Calculated properties

interstitial N in a stack of amorphous Ta2O5 between TiN(001) electrodes with 5.2 more O per nm² (0.8 Å from the electrode's outer plane at interface 1, 8.6×10¹³ per cm²) was studied in DFT-r2SCAN (remark: one site in one model; not checked against measurements), where its E_f(EF,electrode) relative to molecular N2 equals 1.92 eV.
The complex formed by tin at the gallium position and a vacant indium site (Sn(Ga)–Va(In)) in InGaZnO4 (space group P2/m) (cation-ordered model, 6-fold O-coordinated In site, mean neighbour distance 2.19 Å, spin moment 2 μB at charge +2 and 1 μB at charge +1) was studied in r2SCAN + one-dimensional multiphonon theory with HSE06 coupling (remark: the same atoms are lower as another defect; one charge would lose its carrier to a band; from an extrapolated curve; such values missed their lab check badly, and real capture can be far faster), where its σp (direct multiphonon, 300 K, q = +1) equals 1.2e-22 cm².
A Si atom (in H2ISi; bonded to 2 H and I, and to P of the surface) of reacted SiH2I2 (split into H2ISi (on In and P) and I (on In)) on clean InP(110) slab (areal coverage of 0.68 per square nanometer) was studied in HSE06 ΔSCF on r2SCAN+rVV10 geometries (remark: its lab check passed, but had no case like this; other products may be lower), where its BE(Si 2p3/2) relative to E_vac of the surface prior to adsorption (single-line experimental calibration) equals 106.29 eV.
The complex formed by zinc at the indium position and an interstitial hydrogen atom (Zn(In)–H(i)) in cubic In2O3 (In sublattice position coordinated by 6 O atoms, mean separation 2.19 Å, total spin magnetization 1 μB (charge state +1), 0 μB (charge state 0), metastable state of the +1 defect) was studied in HISS (remark: such values missed their lab check), where its relaxation energy in charge state +1, from the equilibrium geometry of charge state 0 equals 0.95 eV, its Huang–Rhys factor S for relaxation in charge state +1 from the geometry of charge state 0 equals 30, its effective phonon energy at charge +1, +1/0 configuration coordinate equals 27 meV, its relaxation energy in charge state 0, from the equilibrium geometry of charge state +1 equals 1.52 eV, its Huang–Rhys factor S for relaxation in charge state 0 from the geometry of charge state +1 equals 41 and its effective phonon energy at charge 0, +1/0 configuration coordinate equals 34 meV.